transition-state theory on optB88-vdW//r2SCAN+rVV10 predicts that the reaction MoOCl4 → MoOCl4* (with its Mo=O added across a bond of the surface's Si, which opens) on dehydrated amorphous SiO₂ with 1.4 free OH groups per nm² and strained, exposed Si atoms (1.45 nm² cell, gas at 10 Pa) (remark: r2SCAN+rVV10 missed its lab check on sticking probabilities; one patch of a glass that a learned potential made; the product can fall back, so it assumes a further step that takes 1 s; the slab has a lower form; with estimated vibrations) has a log10 of the site-normalized net reaction rate in s⁻¹ at 150 °C, with competing channels neglected of 3.5, a log10 of the site-normalized net reaction rate in s⁻¹ at 250 °C, with competing channels neglected of 1.1, a log10 of the site-normalized net reaction rate in s⁻¹ at 350 °C, with competing channels neglected of -1.3 and a log10 of the site-normalized net reaction rate in s⁻¹ at 450 °C, with competing channels neglected of -3.0.

transition-state theory on r2SCAN+rVV10 predicts that the reaction O-H* + MoO2Cl2 → O-MoO2Cl* + HCl at a full inhibitor layer of methanesulfonic acid (bound by MeSO3H + OH* → CH3SO3* + H2O; 3.6 per nm²) on amorphous Al₂O₃ surface with an OH density of 7.2 nm⁻² (1.11 nm² cell, gas at 10 Pa) (remark: not checked against measurements; one patch of a glass that a learned potential made; the slab has a lower form; with estimated vibrations) has a log10 of the site-normalized net reaction rate in s⁻¹ at 250 °C, with competing channels neglected of -11.0, a log10 of the site-normalized net reaction rate in s⁻¹ at 400 °C, with competing channels neglected of -8.6 and a log10 of the site-normalized net reaction rate in s⁻¹ at 550 °C, with competing channels neglected of -7.1.

transition-state theory on r2SCAN+rVV10 gives the reaction N-H* + Hf(MeCp)2Me2 → N-Hf(MeCp)2Me* + CH4 (Hf(MeCp)2Me2 = dimethylbis(methylcyclopentadienyl)hafnium) on amorphous Si₃N₄ with 4.3×10¹⁴ cm⁻² NH₂ and 4.3×10¹⁴ cm⁻² NH (2.33 nm² cell, gas at 10 Pa) (remark: this method missed its lab check on sticking probabilities; its edge-sharing tetrahedra may be unusually reactive; one patch of a glass that a learned potential made; the slab has a lower form) a log10 of the site-normalized net reaction rate in s⁻¹ at 150 °C, with competing channels neglected of -5.0, a log10 of the site-normalized net reaction rate in s⁻¹ at 250 °C, with competing channels neglected of -4.6, a log10 of the site-normalized net reaction rate in s⁻¹ at 350 °C, with competing channels neglected of -4.4 and a log10 of the site-normalized net reaction rate in s⁻¹ at 450 °C, with competing channels neglected of -4.2.

transition-state theory on optB88-vdW//r2SCAN+rVV10 predicts that the reaction [I]* + HfCp(NMe2)3 → NMe2* + [I]Hf(C5H5)(NMe2)2 (HfCp(NMe2)3 = (cyclopentadienyl)tris(dimethylamido)hafnium) at a full inhibitor layer of iodoethane (bound by EtI → C2H5* + I*; 1.7 per nm²), less one molecule per cell, on amorphous HfO₂ surface with an OH density of 6.7 nm⁻² (1.19 nm² cell, gas at 10 Pa) (remark: not checked against measurements; in the adsorbed product the ligand only bridges to the surface; one patch of a glass that a learned potential made; other bonds change too; with estimated vibrations) has a log10 of the site-normalized net reaction rate in s⁻¹ at 150 °C, with competing channels neglected of -8.3, a log10 of the site-normalized net reaction rate in s⁻¹ at 250 °C, with competing channels neglected of -5.6 and a log10 of the site-normalized net reaction rate in s⁻¹ at 350 °C, with competing channels neglected of -5.3.

transition-state theory on optB88-vdW//r2SCAN+rVV10 gives the reaction HfCl4 → HfCl3* + Cl* at a full inhibitor layer of 1-hexyne (bound by BuCCH → C6H9* + ½ H2; 6.3 per nm²), less one molecule per cell, on clean Ru(0001) (1.57 nm² cell, gas at 10 Pa) (remark: not checked against measurements; from a constrained structure, not a true saddle; the product can fall back, so it assumes a further step that takes 1 s; the top may be a constrained point on the way into the layer; with estimated vibrations) a log10 of the site-normalized net reaction rate in s⁻¹ at 150 °C, with competing channels neglected of -24.8, a log10 of the site-normalized net reaction rate in s⁻¹ at 250 °C, with competing channels neglected of -22.6 and a log10 of the site-normalized net reaction rate in s⁻¹ at 350 °C, with competing channels neglected of -21.1.

transition-state theory on rev-vdW-DF2//r2SCAN+rVV10 predicts that the reaction [C2H5S]* + Hf(NMe2)4 → NMe2* + [C2H5S]Hf(NMe2)3 (Hf(NMe2)4 = tetrakis(dimethylamido)hafnium) at a full inhibitor layer of ethanethiol (bound by EtSH → C2H5S* + ½ H2; 6.1 per nm²) on bare Cu(111) (1.48 nm² cell, gas at 10 Pa) (remark: not checked against measurements; a higher saddle may lie on the way; a surface atom is drawn up, over an unknown barrier; an inhibitor lifts off the surface, over an unknown barrier; from a constrained structure, not a true saddle; includes a rearrangement of the surface; the top may be a constrained point on the way into the layer; with estimated vibrations) has a log10 of the site-normalized net reaction rate in s⁻¹ at 150 °C, with competing channels neglected of -33.5, a log10 of the site-normalized net reaction rate in s⁻¹ at 250 °C, with competing channels neglected of -28.1 and a log10 of the site-normalized net reaction rate in s⁻¹ at 350 °C, with competing channels neglected of -24.5.

transition-state theory on r2SCAN+rVV10 predicts that the reaction MoOCl4 → MoOCl3* + Cl* at a full inhibitor layer of bis(dimethylamino)dimethylsilane (bound by SiMe2(NMe2)2 → SiC4H12N* + C2H6N*; 1.3 per nm²), less one molecule per cell, on clean W(110) (1.48 nm² cell, gas at 10 Pa) (remark: not checked against measurements; an upper limit; with estimated vibrations) has a log10 of the site-normalized net reaction rate in s⁻¹ at 250 °C, with competing channels neglected of 4.2, a log10 of the site-normalized net reaction rate in s⁻¹ at 400 °C, with competing channels neglected of 4.1 and a log10 of the site-normalized net reaction rate in s⁻¹ at 550 °C, with competing channels neglected of 4.1.